PBE0 predicts that tetragonal Ag2SrS2 (space group #139) has a calculated lowest direct bandgap of 2.371 eV.
r²SCAN+rVV10 gives tetragonal ordered Mg0.4Cd0.4Zn0.2S (space group #119) a calculated lowest direct bandgap of 2.390 eV.